- O vacancy next to 2 substitutional N on 2 neighboring O sites, near the interface of amorphous Al2O3 on amorphous InGa3Zn2O8, depth in a-Al2O3 = 0.7 Å, relative to interface 1: TASK (remark: one site in one model; one charge is only metastable; the glass itself may hold the carrier; the defect moves or rebonds away from this site; includes a wider rearrangement of the stack; an unsure charge correction; the same calculation in HSE06 missed its lab check) (+6/+4) charge transition level above the VBM of amorphous InGa3Zn2O8 -0.56 eV
- O vacancy next to 2 substitutional N on 2 neighboring O sites, near the interface of amorphous HfO2 on amorphous InGa3Zn2O8, depth in a-InGa3Zn2O8 = 0.7 Å, relative to interface 1: r2SCAN meta-GGA (remark: one site in one model; the glass itself may hold the carrier; involves a charge at which two N have bonded as N2 or its anion; the defect moves or rebonds away from this site; includes a wider rearrangement of the stack; the same calculation in HSE06 missed its lab check) (+5/0) charge transition level above the VBM of amorphous InGa3Zn2O8 1.66 eV